Computed values

At the DFT-PBEsol level, cubic titanium(IV) carbide (110) (9.1 Å thick) shows a mean nearest-neighbour distance of 2.078 Å, a slab thickness between the outermost nuclei of 7.558 Å and a shortest interatomic contact of 2.018 Å.